Relaxed structures from a DFT study of interstitial H near the interface of HfO2/SiO2 on Si0.5Ge0.5(001) strained to Si

They can include metastable forms and reference structures, such as a clean host or a free molecule. Learned potentials proposed many of the starting structures, and made any amorphous part.

A periodic cell (Ge80H9Hf66O260Si164, charge +1), relaxed in HSE06:
579
Lattice="10.8885 10.8885 0 -10.8885 10.8885 0 1.0953 -0.3708 38.3968" pbc="T T T"
O -8.036 13.617 0.029
O 2.851 13.618 0.029
O -2.568 8.11 0.079
Si -1.425 9.259 0.147
O -2.569 19 0.078
Si -1.425 20.148 0.148
Si 1.971 7.048 0.242
Si -6.857 9.435 0.241
Si 4.035 9.433 0.237
Si -6.857 14.734 0.17
Si 4.031 14.734 0.169
Si 1.969 17.938 0.243
Si 1.6 1.723 0.277
Si 1.6 12.611 0.276
Si -3.672 6.958 0.352
Si -3.412 12.685 0.442
Si 7.477 12.683 0.442
Si -3.672 17.846 0.353
Si -1.778 3.605 0.453
Si -1.779 14.495 0.453
Si 0.207 8.099 1.445
Si 0.206 18.989 1.448
Ge -5.286 8.219 1.533
Ge 5.603 8.219 1.535
Si -8.058 10.973 1.513
Si 2.834 10.973 1.508
Si 3.017 5.474 1.579
Si -2.418 10.918 1.575
Si 8.471 10.917 1.578
Si -5.245 13.631 1.558
Si 5.644 13.631 1.556
Si 3.017 16.364 1.578
Ge 0.07 2.788 1.677
Si -2.581 5.4 1.692
Ge 0.07 13.677 1.675
Si -2.581 16.29 1.695
Si -1.125 6.782 2.935
Ge -9.355 9.511 2.895
Ge 1.537 9.509 2.888
Ge -3.879 9.592 2.95
Si -6.637 12.263 2.918
Si 4.252 12.262 2.915
Si -1.126 17.671 2.939
Ge 1.546 4.187 2.983
Ge -6.58 6.835 3.023
Ge 4.31 6.834 3.024
Ge 7.01 9.591 2.953
Ge 1.544 15.077 2.981
Ge -1.141 1.312 3.11
Ge -3.967 4.086 3.072
Ge -1.143 12.201 3.107
Ge -3.967 14.974 3.074
Si -2.505 8.158 4.298
Si -5.309 10.908 4.349
Si 5.579 10.909 4.348
Si -7.976 13.625 4.314
Si 2.912 13.625 4.309
Si -2.504 19.047 4.304
Si -2.534 2.73 4.42
Si 0.162 5.483 4.41
Si -7.97 8.219 4.362
Si 2.918 8.219 4.36
Ge 0.254 10.833 4.45
Si -2.534 13.619 4.422
Si 0.163 16.372 4.412
Ge -5.265 5.484 4.495
Ge 5.623 5.484 4.499
Ge -10.637 10.836 4.462
Ge 1.613 1.402 5.816
Si -1.172 4.094 5.79
Ge 4.186 4.09 5.806
Ge 1.568 6.836 5.757
Ge -3.829 6.868 5.827
Ge 7.061 6.865 5.833
Si -6.621 9.55 5.775
Ge -1.217 9.502 5.787
Si 4.268 9.549 5.773
Ge 9.668 9.499 5.799
Ge -3.912 12.238 5.763
Ge 6.978 12.238 5.761
Ge 1.607 12.29 5.806
Si -1.173 14.983 5.791
Ge 4.183 14.98 5.8
Ge 1.568 17.726 5.759
Si 0.163 2.735 7.189
Si -2.499 5.441 7.2
Si 2.893 5.501 7.204
Si -5.279 8.197 7.189
Ge 0.182 8.158 7.208
Si 5.608 8.2 7.192
Si -7.933 10.9 7.205
Si -2.537 10.907 7.176
Si 2.952 10.904 7.195
Si 8.346 10.911 7.184
Ge -5.272 13.623 7.187
Si 0.164 13.62 7.185
Ge 5.619 13.628 7.18
Si -2.495 16.329 7.208
Si 2.898 16.389 7.202
Ge 0.188 19.049 7.215
Si -1.19 1.364 8.566
Ge -3.893 4.109 8.608
Ge 1.55 4.114 8.579
Si -6.616 6.818 8.581
Ge -1.198 6.81 8.643
Si 4.272 6.817 8.581
Ge -3.875 9.542 8.583
Ge 7.008 9.538 8.594
Ge -9.319 9.554 8.611
Ge 1.561 9.559 8.598
Ge -6.617 12.272 8.64
Si -1.199 12.257 8.562
Ge 4.266 12.278 8.626
Ge -3.892 14.993 8.611
Ge 1.547 15.001 8.57
Ge -1.188 17.694 8.648
Si 2.938 2.808 9.996
Si 5.592 5.458 9.993
Si -7.936 8.171 9.985
Si -2.546 8.195 10.029
Si 2.941 8.181 9.977
Si 8.363 8.205 10.031
Ge -5.203 10.915 10.049
Si 0.108 10.876 9.955
Ge 5.669 10.933 10.048
Si 11.005 10.877 9.963
Si -2.541 13.582 9.987
Si 8.352 13.587 9.971
Si 2.95 13.71 9.987
Si 5.595 16.348 9.992
Ge 0.175 5.444 10.065
Ge 0.196 16.328 10.065
Ge 1.548 1.369 11.24
Ge 1.537 12.275 11.208
Ge -1.266 4.07 11.421
Si 4.292 4.12 11.437
Ge -3.921 6.811 11.392
Ge 6.982 6.809 11.371
Ge 1.603 6.859 11.434
Ge -6.585 9.519 11.416
Ge 4.302 9.498 11.422
Si 9.692 9.546 11.44
Si -1.227 9.559 11.425
Ge -1.258 14.958 11.417
Si 4.301 15.014 11.446
Ge 1.598 17.739 11.437
Ge -3.84 12.277 11.523
Ge 7.054 12.28 11.503
Si 2.924 11.039 12.648
Ge 0.162 2.637 12.707
Si -7.965 10.976 12.651
Ge 0.179 13.532 12.713
Si -2.596 5.47 12.821
Si 2.972 5.504 12.83
Si 0.095 8.186 12.801
Si -2.587 16.367 12.815
Si 2.987 16.401 12.835
Si 0.168 19.08 12.802
Ge -5.216 8.175 12.916
Ge 5.702 8.175 12.907
Si -2.544 10.82 12.95
Si 8.354 10.838 12.919
Si -5.28 13.639 12.872
Si 5.649 13.656 12.863
Ge 1.726 9.49 13.916
Ge 1.552 4.07 14.023
Ge -9.274 9.607 14.039
Ge 1.568 14.959 14.027
Si 4.289 12.227 14.144
Si -1.215 6.808 14.184
Ge -1.062 12.123 14.249
Si -6.647 12.206 14.155
Si -1.193 17.711 14.159
Ge 4.22 6.894 14.346
Ge 9.756 12.175 14.262
Ge -3.938 15.023 14.283
Ge 6.965 15.021 14.323
Ge 4.213 17.779 14.39
Ge -3.862 9.51 14.496
Ge 7.054 9.518 14.478
Si 0 16.1 15.337
Si 2.64 2.507 15.384
Si 0.007 5.213 15.354
Si 2.679 13.392 15.368
Si -2.202 13.855 15.449
Si 0.553 0.189 15.525
Si -2.19 2.975 15.496
Si -7.624 8.8 15.533
Si -5.834 10.452 15.516
Si 5.091 10.469 15.507
Si 3.313 8.808 15.566
Si -5.043 5.778 15.674
Si 5.851 5.779 15.67
Si -2.632 7.827 15.795
Si 8.274 7.825 15.779
O 1.718 12.152 15.829
O 1.567 1.401 15.92
O -1.078 4.105 15.94
O -1.084 14.975 15.902
O -3.828 6.772 16.113
O 7.063 6.78 16.082
Si 0.239 11.602 16.208
H 0.752 5.867 16.449
H 0.735 16.735 16.448
O 3.09 3.298 16.726
O 0.453 10.08 16.744
O 3.076 14.181 16.727
O -2.781 13.122 16.784
O 8.153 13.104 16.828
H -5.586 10.931 16.905
H 5.323 10.948 16.899
O 0.332 21.16 16.93
O 2.594 8.6 17.035
O 2.507 19.576 17.007
O 5.136 5.416 17.075
O 5.127 16.29 17.078
O -1.916 8.068 17.258
H -0.304 12.389 17.329
O -1.929 18.955 17.252
Si 1.36 9.295 17.855
Si 1.309 20.261 17.884
Si 2.602 3.368 18.271
O -0.835 5.891 18.32
Si -3.033 13.609 18.312
Si 7.868 13.602 18.342
Si 2.599 14.261 18.274
O -4.427 14.426 18.256
O 6.482 14.432 18.254
O -0.827 16.799 18.318
O 1.081 3.969 18.372
O 1.079 14.865 18.368
Si 5.314 4.647 18.478
Si -1.057 7.479 18.517
O 0.397 8.196 18.529
Si 5.322 15.528 18.479
Si -1.066 18.387 18.52
O 0.369 19.127 18.544
O -1.645 3.458 18.805
O -1.656 14.364 18.757
O -8.204 12.779 18.888
O 2.659 12.773 18.874
O 3.821 4.211 18.956
Si -0.366 4.472 18.971
O -8.896 10.255 19.048
O 1.976 10.261 18.986
O 3.83 15.079 18.961
Si -0.375 15.372 18.957
O -3.387 12.368 19.255
O 7.474 12.374 19.284
O -4.944 5.571 19.641
O 5.946 5.573 19.639
O -1.828 7.752 19.939
Si 2.078 11.638 19.85
Si -8.799 11.652 19.866
O -1.847 18.64 19.942
O 0.588 1.274 20.227
O 0.573 12.131 20.215
O -4.207 10.077 20.291
O 6.688 10.067 20.302
O -0.143 4.709 20.538
O -0.161 15.584 20.527
Si -3.343 11.436 20.566
Si 7.554 11.426 20.578
O -1.751 11.144 20.771
O 9.15 11.15 20.762
Si -4.485 16.076 21.149
Si -4.482 5.189 21.15
O -7.926 11.493 21.204
O 2.951 11.47 21.184
Si -0.481 1.033 21.389
O -3.04 4.533 21.407
Si -0.489 11.912 21.389
O -3.044 15.416 21.405
Si -1.659 7.99 21.542
Si -1.664 18.877 21.543
Hf -4.866 8.802 21.626
Hf 6.021 8.799 21.639
O -4.483 6.663 21.839
O 6.406 6.662 21.84
O 5.305 15.048 21.778
O -5.59 15.051 21.777
O -0.492 8.944 21.921
O -3.809 12.11 21.946
O -0.495 19.828 21.923
O 3.273 5.766 22.001
O 7.096 12.091 21.965
O 3.278 16.653 21.998
O -0.837 2.416 22.229
Hf -1.15 4.466 22.159
O -6.709 8.234 22.199
O 4.173 8.233 22.19
O -0.835 13.301 22.222
Hf -1.155 15.35 22.157
O -1.549 6.576 22.384
O -3.004 8.566 22.353
O 7.885 8.563 22.364
O -1.551 17.46 22.381
O 2.872 3.159 22.514
Si 3.908 4.378 22.535
O 1.582 7.708 22.48
O 2.879 14.04 22.499
Si 3.911 15.263 22.53
O 1.586 18.596 22.478
O 0.163 0.277 22.668
Si 3.044 7.197 22.7
O 0.163 11.164 22.668
Si 3.047 18.084 22.698
O -5.444 10.263 22.903
O 5.43 10.268 22.909
Hf -7.728 11.934 23.122
Hf 3.164 11.929 23.108
O 0.414 4.813 23.477
Hf 0.722 9.237 23.458
O 0.413 15.696 23.472
Hf 0.724 20.126 23.454
O -8.27 9.963 23.607
O 2.616 9.965 23.606
Hf -3.281 6.646 23.657
Hf -3.28 17.535 23.659
Hf -4.284 11.748 23.847
Hf 6.603 11.742 23.859
O -5.97 12.837 23.904
O 4.915 12.833 23.903
O 1.607 12.71 24.043
O 1.601 1.824 24.05
O 3.863 4.614 24.186
O -4.391 5.021 24.152
O 3.863 15.496 24.181
O -4.391 15.91 24.153
Hf -0.432 1.546 24.287
O -2.008 4.874 24.269
Hf -0.429 12.434 24.286
O -2.459 12.879 24.322
O 8.427 12.88 24.331
O -2.007 15.761 24.268
O 3.379 7.226 24.37
O -4.979 7.62 24.372
O 5.907 7.623 24.367
O 3.381 18.108 24.369
Hf 1.865 3.836 24.509
Hf -6.418 9.203 24.455
Hf 4.466 9.206 24.462
Hf 1.866 14.722 24.505
O 0.6 7.833 24.988
O 0.602 18.72 24.985
Hf -0.437 6.037 25.063
O -2.129 7.449 25.11
O -0.222 10.615 25.065
O 10.665 10.613 25.064
Hf -0.436 16.925 25.06
O -2.128 18.336 25.11
O -4.645 10.168 25.219
O 6.245 10.163 25.224
Hf 5.07 5.931 25.319
Hf -3.366 14.504 25.343
Hf 7.522 14.505 25.344
Hf 5.069 16.816 25.318
O -7.155 11.231 25.387
O 3.735 11.225 25.389
O 0.139 3.074 25.589
O 0.141 13.959 25.585
O 1.403 5.491 25.785
O 1.404 16.377 25.78
O -4.286 12.576 25.852
O 6.598 12.574 25.857
Hf -6.323 13.086 26.039
Hf 4.562 13.085 26.037
O 2.739 3.01 26.219
O 2.737 13.898 26.218
Hf 2.182 7.322 26.341
O -5.277 14.906 26.257
O 5.608 14.904 26.256
Hf 2.183 18.211 26.338
O -7.154 8.783 26.35
O 3.735 8.782 26.358
O -4.162 6.273 26.654
O 6.727 6.275 26.653
O 3.782 6.036 26.836
O -2.254 9.772 26.848
O 8.634 9.772 26.85
O 3.782 16.924 26.835
O -1.076 6.001 26.936
O -1.072 16.889 26.934
Hf -2.56 7.587 27.112
Hf 8.33 7.586 27.112
Hf -0.336 10.431 27.12
Hf 10.554 10.431 27.119
Hf -4.037 10.649 27.082
Hf 6.851 10.647 27.087
O 1.483 0.778 27.184
O -2.877 3.759 27.238
O 1.307 9.125 27.201
Hf -7.844 10.476 27.237
Hf 3.044 10.476 27.242
O 1.483 11.666 27.184
O -2.875 14.648 27.236
O 1.308 20.013 27.199
O -0.933 1.46 27.369
O -0.933 12.349 27.368
Hf 0.963 2.715 27.491
Hf 0.964 13.603 27.49
O -6.168 11.787 27.671
O 4.717 11.79 27.673
O -4.355 8.827 27.887
O 6.535 8.824 27.889
Hf -4.35 4.924 28.225
Hf -4.35 15.812 28.224
O -0.887 7.938 28.349
O -0.885 18.827 28.348
O 1.969 6.905 28.395
O 1.968 17.792 28.392
O -0.476 3.918 28.53
O -3.601 12.033 28.507
O 7.288 12.033 28.51
O -0.475 14.806 28.529
O 2.27 3.789 28.646
O 2.271 14.677 28.645
Hf -1.989 13.39 28.707
Hf 8.9 13.39 28.707
Hf 3.406 5.473 28.819
O -5.951 14.569 28.79
O 4.937 14.571 28.793
Hf 3.406 16.362 28.819
O -2.837 6.18 28.873
O -2.835 17.068 28.871
Hf -0.905 5.861 29.077
Hf -0.903 16.75 29.076
O -5.643 6.401 29.172
O 5.247 6.398 29.172
O -8.089 9.721 29.197
O 2.796 9.722 29.201
O -0.239 10.332 29.198
O 10.65 10.331 29.198
Hf 0.859 8.514 29.306
Hf 0.86 19.403 29.304
Hf -5.264 12.774 29.531
Hf 5.624 12.776 29.53
O 0.95 1.871 29.684
Hf -5.089 8.338 29.718
Hf 5.801 8.335 29.719
O 0.951 12.76 29.684
O -3.563 14.359 29.736
O 7.326 14.358 29.737
O -5.454 10.488 29.974
O 5.434 10.486 29.972
O -7.128 12.399 30.224
O 3.761 12.4 30.225
O 0.204 6.94 30.441
O 0.205 17.829 30.44
Hf 2.386 2.973 30.528
Hf 2.386 13.862 30.528
O -1.593 12.762 30.594
O 9.295 12.762 30.595
O 2.927 5.109 30.702
O -3.479 8.219 30.704
O 7.411 8.217 30.704
O 2.925 15.998 30.702
Hf -7.25 10.369 30.846
Hf 3.641 10.369 30.848
Hf 0.033 11.377 30.91
Hf 10.922 11.377 30.91
O -1.317 4.65 31.083
O -1.316 15.539 31.082
O -6.445 8.485 31.22
O 4.444 8.484 31.221
O 0.928 9.36 31.212
O 0.933 20.249 31.211
O -5.005 13.388 31.573
O 5.884 13.387 31.573
Hf -2.93 14.131 31.726
Hf 7.958 14.13 31.726
O 1.977 0.85 31.927
O 1.976 11.738 31.927
O 1.096 3.69 31.987
O 1.096 14.578 31.987
Si -0.273 4.495 32.294
Si -3.143 8.411 32.269
Si 7.747 8.41 32.269
Si -0.273 15.384 32.294
O 3.54 3.39 32.388
O -3.781 4.922 32.421
O 3.541 14.279 32.388
O -3.78 15.811 32.421
O -1.685 7.847 32.528
Hf 0.303 7.865 32.47
O -1.684 18.736 32.528
Hf 0.304 18.755 32.469
O 2.43 7.216 32.587
O -0.978 10.989 32.605
O 9.911 10.988 32.604
O 2.431 18.105 32.587
O -3.39 9.954 32.651
O 7.499 9.953 32.65
Hf 2.548 5.19 32.782
Si -6.029 13.491 32.841
Si 4.859 13.49 32.841
Hf 2.548 16.079 32.782
O 0.384 5.811 32.941
O 0.385 16.7 32.94
O -7.64 9.844 33.021
O 3.248 9.843 33.021
O -3.044 12.597 32.961
O 7.845 12.596 32.961
O -4.348 7.592 33.084
O 6.542 7.592 33.085
O -6.607 12.013 33.209
O 4.281 12.012 33.209
O 4.767 5.956 33.273
Hf -6.796 7.957 33.284
Hf 4.092 7.956 33.284
Si -2.446 11.139 33.253
Si 8.443 11.137 33.253
Si -8.113 11.364 33.314
Si 2.774 11.364 33.314
O 4.766 16.844 33.273
O -1.074 3.577 33.402
Si -4.475 5.943 33.423
Si 6.414 5.943 33.424
O -1.075 14.467 33.401
O -5.436 14.202 34.182
O 5.453 14.201 34.182
O 0.326 8.71 34.267
O 0.327 19.599 34.267
O 1.951 0.779 34.631
O 1.95 11.667 34.63
O 2.473 5.211 34.743
O 2.474 16.1 34.743
O -3.669 5.847 34.839
O -3.669 16.735 34.84
O -2.593 10.957 34.876
O 8.295 10.956 34.876
Si -0.869 3.425 35.06
O 3.456 7.623 35.144
Si -0.869 14.315 35.059
O 3.456 18.512 35.143
O 0.652 2.871 35.421
O 0.651 13.76 35.42
O -1.22 4.904 35.594
O -1.593 7.455 35.589
O -2.063 13.39 35.591
O 8.826 13.389 35.592
O -1.219 15.793 35.594
O -1.593 18.344 35.589
O 3.513 2.525 35.669
Si -0.1 8.132 35.7
O 3.513 13.413 35.668
Si -5.752 13.675 35.707
Si 5.136 13.674 35.706
Si -0.1 19.021 35.7
Si 1.986 1.939 35.77
Si -2.366 6.049 35.796
Si 2.481 6.461 35.761
O -4.663 12.455 35.834
O 6.227 12.455 35.835
Si 1.985 12.827 35.769
Si -2.365 16.938 35.796
Si 2.482 17.35 35.761
Si -3.052 12.131 35.881
Si 7.837 12.129 35.882
O 0.978 6.986 36.062
O 0.977 17.874 36.061
O -0.049 9.203 36.954
O -5.424 14.662 36.967
O 5.464 14.662 36.966
O -0.048 20.091 36.955
O 1.906 1.226 37.223
O 2.901 5.892 37.227
O 1.905 12.115 37.222
O 2.901 16.782 37.228
O -2.975 5.958 37.299
O -2.973 16.846 37.3
H -5.166 9.62 37.394
H 5.729 9.612 37.39
O -2.74 11.676 37.389
O 8.15 11.674 37.39
H -0.216 3.659 37.518
H -0.219 14.552 37.519
O -6.884 7.949 38.233
O 4.008 7.946 38.232
